## amorphous InGaZnO4, O atom (bonded to 1 In, 2 Ga and 1 Zn at 1.96 to 2.29 Å), defect-free, quenched sample 4
r2SCAN with semicore states results
remark: such values missed their lab check; a learned potential made the glass; the sign means little, as η is near 1
C_Q (e²qQ/h) of ¹⁷O: -2.05 MHz

## GaCl3 on an amorphous SiO2 film surface with [OH] = 4.1 nm⁻², coverage 0.69 per nm², intact
r2SCAN+rVV10 results
remark: one small patch, and a learned potential made the glass; the surface is metastable, as it has a lower form
energy cost of deforming the surface to its adsorbed geometry: 0.27 eV
deformation energy of the adsorbate: 0.34 eV
adsorbate-surface interaction energy relative to the deformed fragments: -1.99 eV
ΔE_c,nl on adsorption (nonlocal dispersion term): -0.23 eV
change in zero-point energy upon adsorption: 0.02 eV
harmonic wavenumber of the highest-frequency adsorbate mode: 448 1/cm